Calculated properties

Q: What does RPBE on r²SCAN geometries give for Li on W's site in amorphous Ni55W45 (mean over sites) (remark: the same calculation in r2SCAN missed its lab check; a learned potential made the glass; only 1 site gave a value; sites were chosen for an easy hop of the host's atom)?
A: The vacancy-assisted diffusion activation energy measured from the W self-diffusion value (difference of migration barriers, less the binding to the vacancy) is -0.82 eV.

Task: estimate the PBEsol on r²SCAN geometries result for B_W in a-WN (mean over sites) (remark: not checked against measurements; a learned potential made the glass; some hops differ from the host atom's; only 1 site gave a value; sites were chosen for an easy hop of the host's atom).
Answer: vacancy-assisted diffusion activation energy measured from the W self-diffusion value (difference of migration barriers, less the binding to the vacancy) 0.99 eV

Task: estimate the PBEsol on r²SCAN geometries result for Zr on W's site in amorphous W50Si20N30 (mean over sites) (remark: not checked against measurements; a learned potential made the glass; some hops end in hardly any well; some hops differ from the host atom's; sites were chosen for an easy hop of the host's atom).
Answer: vacancy-assisted diffusion activation energy measured from the W self-diffusion value (difference of migration barriers, less the binding to the vacancy) -1.36 eV